Simulation summary

Compound & Space group & Case & Method & Remark & Result \\
\hline
Hf$_3$Zr$_3$ZnBi$_2$ & P31m & Bi-site Si, 1 of 12 replaced & HSE06 & - & density of electronic states g(E) within roughly 0.4 eV on either side of the Fermi level 0.445 states/eV per atom \\
PtIn$_6$ & P4/mmm & Pt-site Pd, 1 of 4 replaced & PBEsol & - & density of electronic states g(E) within roughly 0.4 eV on either side of the Fermi level 0.472 states/eV per atom \\
CaPd$_4$Al$_6$ & P-6m2 & neutral missing Al atom (11-fold site), 33-atom simulation cell & HSEsol & - & density of electronic states g(E) within roughly 0.4 eV on either side of the Fermi level 0.315 states/eV per atom \\
TiNbCAs & P-3m1 & neutral antisite C on the Ti sublattice, 32-atom simulation cell & r²SCAN+rVV10 & - & density of electronic states g(E) within roughly 0.4 eV on either side of the Fermi level 0.365 states/eV per atom \\
Ru$_2$PO$_5$ & I4$_1$/amd & - & r²SCAN & - & density of electronic states g(E) within roughly 0.4 eV on either side of the Fermi level 0.174 states/eV per atom \\
HfZrTiNi4As4 & Pm & - & BEEF-vdW & doubtful: the average over energy may be far from the value at the Fermi level itself, and can even change the other way & density of electronic states g(E) within roughly 0.4 eV on either side of the Fermi level 0.418 states/eV per atom \\
Pd$_3$Cd & Pm-3m & - & LAK & - & density of electronic states g(E) within roughly 0.4 eV on either side of the Fermi level 0.778 states/eV per atom \\
Fe$_6$Al$_2$B & P-62m & neutral interstitial N atom, 27-atom simulation cell & r²SCAN & - & density of electronic states g(E) within roughly 0.4 eV on either side of the Fermi level 0.475 states/eV per atom; spin polarisation in the vicinity of the Fermi level -45.32 %; net μ$_{spin}$ per cell 42.45 μB; maximum site-projected spin moment 2.695 μB \\